Computed values

Task: estimate the GGA-PBEsol result for WTa4N5 (No. 187).
Answer: calculated band gap 0.0 eV

Q: What does HSE give for NbTaV2C4 (No. 10)?
A: The calculated band gap is 0.0 eV.